Calculated properties

3C-carborundum, substitutional Mg on the Si site (Mg_{Si}), 3C polytype, charge +1, spin 3/2, about Td symmetry, nucleus: Si with 4 C at 1.88 Å, 4.61 Å from the atom with the most spin, mean of 12 alike
functional: PBEsol on HSE06 geometries
Voronoi atomic spin population ρ: 0.006 electrons

monoclinic hafnium dioxide [P21/c, monoclinic], substitutional Br on the O site (Br_{O}), charge 0, spin 1/2, on the O site with 3 Hf at a mean 2.08 Å, about C1 symmetry, nucleus: Hf with 7 O at 2.05 to 2.24 Å, 3.47 Å from the atom with the most spin
functional: HSE
Voronoi atomic spin population ρ: 0.011 electrons
d-orbital spin population in the atom's PAW sphere: 0.011 electrons

rutile tin(IV) oxide [P42/mnm, tetragonal], Zn–Nb defect pair (Zn_{Sn}–Nb_{Sn}), charge 0, spin 1/2, about Cs symmetry, nucleus: Sn with 6 O at 2.04 to 2.09 Å, 4.82 Å from the atom with the most spin, mean of 2 alike
functional: PBEsol on HSE06 geometries
Voronoi atomic spin population ρ: -0.001 electrons

hexagonal lanthanum(III) oxide, substitutional Bi on the La site (Bi_{La}), charge +1, spin 1/2, about C3v symmetry, nucleus: La with 7 O at 2.35 to 2.71 Å, 2.48 Å from the atom with the most spin, mean of 6 alike
functional: r2SCAN on HSE06 geometries
remark: this charge is never the stable one
Voronoi atomic spin population ρ: 0.001 electrons

elemental silicon-I, Se–Ge defect pair (Se_{Si}–Ge_{Si}), charge +1, spin 1/2, about C3v symmetry, nucleus: Si with 3 Si at 2.34 to 2.35 Å and 1 Se at 2.51 Å, 4.21 Å from the atom with the most spin, mean of 3 alike
functional: DD-PBE0 on HSE06 geometries
remark: probably depends on the cell's size
Voronoi atomic spin population ρ: 0.098 electrons

zinc-blende gallium monophosphide [F-43m, cubic], vacancy–N defect pair (Vac_{Ga}–N_{P}), charge -1, spin 1, about C3v symmetry, nucleus: Ga with 4 P at 2.36 to 2.37 Å, 4.64 Å from the atom with the most spin, mean of 3 alike
functional: DD-PBE0 on HSE06 geometries
Voronoi atomic spin population ρ: -0.001 electrons

diamond-cubic Ge [Fd-3m], Ga on Ge's site next to N on Ge's site, at the measured lattice, charge -1, spin 1/2, about C3v symmetry, nucleus: Ge with 4 Ge at 2.45 to 2.48 Å, 4.21 Å from the atom with the most spin, mean of 6 alike
functional: HSE
remark: the cell is far too small for this state; sensitive to the k-mesh
Voronoi atomic spin population ρ: 0.017 electrons
site-projected net spin of s character (PAW sphere): 0.005 electrons
p-orbital spin population in the atom's PAW sphere: 0.004 electrons

HfZrO4 [Pc], F on O's site next to Y on Zr's site, polar orthorhombic phase, Hf and Zr in alternate (001) planes, charge +1, spin 1/2, on the O site with 1 Hf and 2 Zr at a mean 2.11 Å, about C1 symmetry, nucleus: Hf with 7 O at 2.04 to 2.22 Å, 2.17 Å from the atom with the most spin
functional: HSE
remark: a lower, rearranged state exists
Voronoi atomic spin population ρ: -0.018 electrons
site-projected net spin of s character (PAW sphere): -0.001 electrons
p-orbital spin population in the atom's PAW sphere: -0.001 electrons
d-orbital spin population in the atom's PAW sphere: -0.018 electrons

β-Si3N4 [P63/m], Hf on Si's site next to a vacancy of N, charge -2, spin 1/2, on the N site with 3 Si at a mean 1.74 Å, about Cs symmetry, nucleus: Si with 4 N at 1.68 to 1.75 Å, 3.03 Å from the atom with the most spin, mean of 2 alike
functional: HSE
Voronoi atomic spin population ρ: 0.003 electrons
site-projected net spin of s character (PAW sphere): 0.001 electrons
p-orbital spin population in the atom's PAW sphere: 0.002 electrons

zinc-blende SiGe [F-43m, cubic], substitutional Mn on the Si site (Mn_{Si}), an ordered alloy, charge 0, spin 3/2, about C3v symmetry, nucleus: Si with 4 Ge at 2.38 to 2.40 Å, 3.92 Å from the atom with the most spin, mean of 3 alike
functional: r2SCAN on HSE06 geometries
remark: may be spin-contaminated; sensitive to the k-mesh
Voronoi atomic spin population ρ: 0.001 electrons

zircon-type hafnium(IV) silicate, vacancy–Ti defect pair (Vac_{Si}–Ti_{Hf}), charge -3, spin 1/2, about Cs symmetry, nucleus: Hf with 8 O at 2.05 to 2.27 Å, 2.05 Å from the atom with the most spin
functional: DD-PBE0 on HSE06 geometries
Voronoi atomic spin population ρ: -0.005 electrons

diamond (carbon), substitutional Co (Co_{C}), charge -1, spin 1, about C3v symmetry, nucleus: C with 4 C at 1.51 to 1.55 Å, 2.6 Å from the atom with the most spin, mean of 3 alike
functional: r2SCAN on HSE06 geometries
Voronoi atomic spin population ρ: 0.013 electrons

corundum (aluminium oxide), substitutional Os on the Al site (Os_{Al}), charge +2, spin 3/2, about C3 symmetry, nucleus: Os with 6 O at 1.91 to 1.96 Å, part of the defect and with the most spin
functional: r2SCAN on HSE06 geometries
Voronoi atomic spin population ρ: 1.977 electrons

α-quartz silicon(IV) oxide, substitutional Bi on the Si site (Bi_{Si}), charge 0, spin 1/2, about C1 symmetry, nucleus: Si with 4 O at 1.60 to 1.62 Å, 4.27 Å from the atom with the most spin
functional: r2SCAN on HSE06 geometries
Voronoi atomic spin population ρ: 0.004 electrons

ZB gallium monoarsenide, vacancy–Sn defect pair (Vac_{Ga}–Sn_{Ga}), charge -1, spin 1/2, about C1 symmetry, nucleus: Sn with 4 As at 2.58 to 2.61 Å, part of the defect, 4.6 Å from the atom with the most spin
functional: PBEsol on HSE06 geometries
remark: probably depends on the cell's size; sensitive to the k-mesh
Voronoi atomic spin population ρ: 0.001 electrons

rock-salt magnesium monoxide, substitutional Cu on the Mg site (Cu_{Mg}), charge +1, spin 1, about Oh symmetry, nucleus: Cu with 6 O at 2.03 Å, part of the defect and with the most spin
functional: DD-PBE0 on HSE06 geometries
Voronoi atomic spin population ρ: 1.078 electrons

monoclinic ZrO2 [P21/c], Al on Zr's site next to Al on Zr's site, charge -1, spin 1/2, about C1 symmetry, nucleus: Zr with 7 O at 2.09 to 2.25 Å, 3.42 Å from the atom with the most spin
functional: PBEsol on HSE06 geometries
remark: this charge is never the stable one
Voronoi atomic spin population ρ: -0.002 electrons